First-principles data

| formula | case | method | remark | quadrupole coupling C_Q of ⁶⁷Zn [MHz] |
|---|---|---|---|---|
| amorphous InGaZnO4 (cooled at 3 K/ps) | Zn atom (bonded to 4 O; 3.51 Å from the defect) at interstitial H (charge +1; as a hydroxyl; nearest metals Zn at 2.4 Å, Zn at 2.5 Å, In at 2.6 Å, In at 2.8 Å and Ga at 3.3 Å) | HSE06 on r²SCAN geometries | such values missed their lab check; a learned potential made the glass | -18.8 |